When an In atom (bonded to 5 O; 3.78 Å from the defect) at an O vacancy (charge +2; the missing O was bonded to 2 Ga and 1 Zn; nearest metals Ga at 1.8 Å, Zn at 2.0 Å, Ga at 2.1 Å, Ga at 3.3 Å and Ga at 3.7 Å) in InGaZnO₄ in a low-density amorphous state at 5.53 g/cm³ is calculated with r2SCAN meta-GGA (remark: such values missed their lab check, which had only other elements; a learned potential made the glass), the quadrupole coupling C_Q of ¹¹⁵In is 333 MHz and the field-gradient asymmetry η is 0.24.
We ran HSE06 ΔSCF on r2SCAN+rVV10 geometries on an O atom (in C2H5O; bonded to C, and to Al of the surface) of reacted EtOH (split into C2H5O (on Al) and H (on N)) on bare (101̄0) face of AlN (at a coverage of 1.08/nm²) (remark: its lab check passed, but had no case like this; other products may be lower) and found that its core-level O 1s binding energy (from the vacuum level of the adsorbate-free surface, calibrated to one measured line) is 535.48 eV.
We ran rev-vdW-DF2 on AlHCl₂ on Cu(111) and found that its shortest bond from adsorbate Al to surface Cu is 2.42 Å, its shortest bond from adsorbate Cl to surface Cu is 2.59 Å, its shortest bond from adsorbate H to surface Cu is 1.62 Å, its longest Al-Cl bond length within the adsorbate is 2.19 Å and its Al-H bond length within the adsorbate is 1.79 Å.
When the surface step [AlH(Me-amd)]_ads → [AlH]_ads + [Me-amd]_ads on the Al/Co-terminated (110) facet of CoAl (Me-amd: N,N'-dimethylacetamidinate) is calculated with RPBE//rev-vdW-DF2, the activation barrier from the adsorbed reactant is 1.89 eV.
When the reaction Hf(NMe2)4 → C8H23HfN4* + H* (by C-H scission; Hf(NMe2)4 = tetrakis(dimethylamido)hafnium) at a full inhibitor layer of methanethiol (bound by MeSH → CH3S* + ½ H2; 8.1 per nm²) on bare W(110) surface (slab cell with a surface area of 1.48 nm²) is calculated with r2SCAN+rVV10, the Bader charge of the reacting W atom at the transition state is 0.25 e, the Bader charge of the reacting C atom at the transition state is 0.46 e and the Bader charge of the reacting H atom at the transition state is -0.29 e.
We ran DD-PBE0 on HSE06 geometries on a cobalt atom occupying an indium lattice site (Co_In) in c-In₂O₃ (charge state 0, S = 2, In site with 6 O neighbors at 2.18 Å on average, approximate S₆ symmetry) and found that its net spin on all the Co atoms is 3.22 electrons, its net spin on all the In atoms is 0.02 electrons and its net spin on all the O atoms is 0.76 electrons.
When the aqueous equilibrium [Ag(NH3)3]⁺ + NH3 ⇌ [Ag(NH3)4]⁺ is calculated with r2SCAN-D4/SMD//B3LYP-D4 with no outer waters (remark: the same calculation in ωB97M-V/SMD missed its lab check; the method's mean absolute error on like measurements is 8.8 log units), the log10 of the binding constant at 25 °C is -1.7.
We ran r2SCAN+rVV10 on the reaction [CHO2]* + Mo(CO)6 → [CHO2]Mo(CO)5* + CO at a full inhibitor layer of HCOOH (bound by HCOOH + NH2* → CHO2* + NH3; 4.3 per nm²) on a-Si₃N₄ with 4.3 NH₂/nm² and 4.3 NH/nm² (slab cell with a surface area of 1.16 nm²) (remark: an unconfirmed saddle; one patch of a glass that a learned potential made; the slab has a lower form) and found that its reacting Mo-O distance at the transition state is 2.72 Å and its reacting Mo-C distance at the transition state is 2.81 Å.
When the band of the C-C stretch of CH bonded to two C (mixed with the antisymmetric deformation of CH3 bonded to C; the lower in wavenumber of 2 such; one mode per cell) at the reacting site after the step O-H* + Hf(MeCp)2Me(OMe) → O-Hf(MeCp)2(OMe)* + CH4 on surface-hydroxylated α-Al₂O₃(0001) with bridge-bonded OH at an areal density of 15.3 nm⁻² (A_cell = 1.4 nm²) is calculated with DFT (PBEsol) (remark: the product may have lower forms), the mean length of the stretching bonds is 1.398 Å.
We ran r2SCAN meta-GGA on the 42 In atoms in amorphous In-Ga-Zn oxide (In:Ga:Zn = 3:1:1) (defect-free, quenched sample 1) (remark: not checked against measurements; a learned potential made the glass) and found that its mean initial-state In 1s binding-energy shift (of the 21 bonded to 5 O, relative to the mean of all) is 0.05 eV and its mean initial-state In 1s binding-energy shift (of the 20 bonded to 6 O, relative to the mean of all) is -0.07 eV.
When the gas-phase dissociation CrOCl3 → CrOCl2 + Cl is calculated with PBE0-D3(BJ)//ωB97X-D3(BJ) (remark: not checked against measurements), the bond dissociation energy at 0 K is 2.15 eV.
We ran HSE06 hybrid DFT on a pair made of a magnesium atom occupying a silicon lattice site and a hydrogen interstitial defect (Mg_Si–Hᵢ) in alpha-quartz SiO₂ (charge 0, spin 1/2, about C1 symmetry, nucleus: O with 2 Si at 1.61 to 1.62 Å, 5.06 Å from the atom with the most spin) and found that its isotropic ¹⁷O hyperfine coupling a is -5.99 MHz, its axial ¹⁷O hyperfine coupling b (A∥ = a + 2b) is -5.99 MHz, its quadrupole coupling eQVzz/h of ¹⁷O is -5.22 MHz, its field-gradient asymmetry η is 0.06, its net spin on the atom (in its Voronoi cell) is 0.032 electrons and its net s spin on the atom (in its PAW sphere) is 0.001 electrons.